{"compound": "CrF₄", "space_group": "C2/c, No. 15", "system": "absolute temperature 300 K", "method": "r²SCAN+U+rVV10", "phononic part of the thermal conductivity [W/m·K]": 2.2, "lattice thermal conductivity κ_pure of isotopically pure material [W/m·K]": 2.2, "lattice thermal conductivity κL for 100 nm grains [W/m·K]": 2.0, "thermal diffusivity α (lattice only) [mm²/s]": 0.79, "isochoric heat capacity Cv [MJ/(m³ K)]": 2.77, "mode-heat-capacity-weighted average anharmonic linewidth as a percentage of frequency": 2.8}
{"compound": "Bi₂Ge₃Te₆", "space_group": "R3m, No. 160", "system": "absolute temperature 300 K", "method": "r²SCAN+rVV10", "remark": "metallic, and in good metals electrons carry most of the heat; the lattice part leaves out scattering by electrons, so may be too high", "phononic part of the thermal conductivity [W/m·K]": 1.4, "lattice thermal conductivity κ_pure of isotopically pure material [W/m·K]": 1.4, "lattice thermal conductivity κL for 100 nm grains [W/m·K]": 1.2, "thermal diffusivity α (lattice only) [mm²/s]": 1.0, "isochoric heat capacity Cv [MJ/(m³ K)]": 1.33, "mode-heat-capacity-weighted average anharmonic linewidth as a percentage of frequency": 1.9}
{"compound": "Pb₂HgO₂Cl₂", "space_group": "C2/m, No. 12", "system": "absolute temperature 300 K", "method": "r²SCAN+rVV10", "lattice contribution to the thermal conductivity parallel to a [W/m·K]": 1.2, "κ_lat (b axis) [W/m·K]": 1.1, "lattice thermal conductivity along the c axis [W/m·K]": 0.80}
{"compound": "Co₃MnO₈", "space_group": "R3̄m, No. 166", "system": "absolute temperature 600 K", "method": "r²SCAN+U+rVV10", "lattice contribution to the thermal conductivity parallel to a [W/m·K]": 71, "κ_lat (b axis) [W/m·K]": 71, "lattice thermal conductivity along the c axis [W/m·K]": 2.1}
{"compound": "BeZnSi2P4", "space_group": "I-4", "system": "at 600 K", "method": "r²SCAN", "phononic part of the thermal conductivity [W/m·K]": 17, "lattice thermal conductivity κ_pure of isotopically pure material [W/m·K]": 18, "lattice thermal conductivity κL for 100 nm grains [W/m·K]": 7.0, "thermal diffusivity α (lattice only) [mm²/s]": 7.8, "isochoric heat capacity Cv [MJ/(m³ K)]": 2.19, "mode-heat-capacity-weighted average anharmonic linewidth as a percentage of frequency": 0.97}
{"compound": "CrSb₃(PO₄)₆", "space_group": "R3, No. 146", "system": "absolute temperature 300 K", "method": "r²SCAN+U", "phononic part of the thermal conductivity [W/m·K]": 1.9, "lattice thermal conductivity κ_pure of isotopically pure material [W/m·K]": 1.9, "lattice thermal conductivity κL for 100 nm grains [W/m·K]": 1.6, "thermal diffusivity α (lattice only) [mm²/s]": 0.95, "isochoric heat capacity Cv [MJ/(m³ K)]": 2.02, "mode-heat-capacity-weighted average anharmonic linewidth as a percentage of frequency": 2.2}
{"compound": "β-TeO₂", "system": "absolute temperature 300 K", "experimental value": "TeO2 (paratellurite, P41212): thermal conductivity = 3 W/(m K) (in the basal plane), thermal conductivity = 3 W/(m K) (single crystal)", "method": "r²SCAN+rVV10", "lattice contribution to the thermal conductivity parallel to a [W/m·K]": 3.8, "κ_lat (b axis) [W/m·K]": 6.8, "lattice thermal conductivity along the c axis [W/m·K]": 1.4}
{"compound": "Sr2Fe3O3S2", "space_group": "Pbam", "system": "at 300 K", "method": "r²SCAN", "phononic part of the thermal conductivity [W/m·K]": 1.6, "lattice thermal conductivity κ_pure of isotopically pure material [W/m·K]": 1.6, "lattice thermal conductivity κL for 100 nm grains [W/m·K]": 1.4, "thermal diffusivity α (lattice only) [mm²/s]": 0.64, "isochoric heat capacity Cv [MJ/(m³ K)]": 2.47, "mode-heat-capacity-weighted average anharmonic linewidth as a percentage of frequency": 6.0}
{"compound": "Bi₃InTe₆", "space_group": "R3m, No. 160", "system": "absolute temperature 300 K", "method": "r²SCAN+rVV10", "phononic part of the thermal conductivity [W/m·K]": 0.74, "lattice thermal conductivity κ_pure of isotopically pure material [W/m·K]": 0.75, "lattice thermal conductivity κL for 100 nm grains [W/m·K]": 0.62, "thermal diffusivity α (lattice only) [mm²/s]": 0.62, "isochoric heat capacity Cv [MJ/(m³ K)]": 1.20, "mode-heat-capacity-weighted average anharmonic linewidth as a percentage of frequency": 4.7}
{"compound": "RhSbS₃", "space_group": "Pnma, No. 62", "system": "absolute temperature 600 K", "method": "r²SCAN", "lattice contribution to the thermal conductivity parallel to a [W/m·K]": 1.2, "κ_lat (b axis) [W/m·K]": 5.3, "lattice thermal conductivity along the c axis [W/m·K]": 1.0}
{"compound": "Bi₂NiAlO₆", "space_group": "R3, No. 146", "system": "absolute temperature 600 K", "method": "r²SCAN+U", "lattice contribution to the thermal conductivity parallel to a [W/m·K]": 2.3, "κ_lat (b axis) [W/m·K]": 2.3, "lattice thermal conductivity along the c axis [W/m·K]": 2.0}
{"compound": "Sr₆ScAl(BO₃)₆", "space_group": "R3̄, No. 148", "system": "absolute temperature 300 K", "method": "r²SCAN", "lattice contribution to the thermal conductivity parallel to a [W/m·K]": 2.6, "κ_lat (b axis) [W/m·K]": 2.6, "lattice thermal conductivity along the c axis [W/m·K]": 3.5}
{"compound": "σ-Nb₂Al", "system": "absolute temperature 600 K", "method": "r²SCAN", "remark": "metallic, and in good metals electrons carry most of the heat; the lattice part leaves out scattering by electrons, so may be too high", "phononic part of the thermal conductivity [W/m·K]": 8.5, "lattice thermal conductivity κ_pure of isotopically pure material [W/m·K]": 8.5, "lattice thermal conductivity κL for 100 nm grains [W/m·K]": 5.5, "thermal diffusivity α (lattice only) [mm²/s]": 3.6, "isochoric heat capacity Cv [MJ/(m³ K)]": 2.37, "mode-heat-capacity-weighted average anharmonic linewidth as a percentage of frequency": 1.5}
{"compound": "AgAlSnSe₄", "space_group": "I4̄, No. 82", "system": "absolute temperature 600 K", "method": "r²SCAN+rVV10", "lattice contribution to the thermal conductivity parallel to a [W/m·K]": 0.90, "κ_lat (b axis) [W/m·K]": 0.90, "lattice thermal conductivity along the c axis [W/m·K]": 0.96}
{"compound": "ordered Sc₀.₁₂₅Al₀.₈₇₅N", "space_group": "Cm, No. 8", "system": "absolute temperature 300 K", "method": "r²SCAN", "lattice contribution to the thermal conductivity parallel to a [W/m·K]": 98, "κ_lat (b axis) [W/m·K]": 100, "lattice thermal conductivity along the c axis [W/m·K]": 100}
{"compound": "CaGeF₆", "space_group": "R3̄, No. 148", "system": "absolute temperature 300 K", "method": "r²SCAN", "lattice contribution to the thermal conductivity parallel to a [W/m·K]": 1.5, "κ_lat (b axis) [W/m·K]": 1.5, "lattice thermal conductivity along the c axis [W/m·K]": 2.0}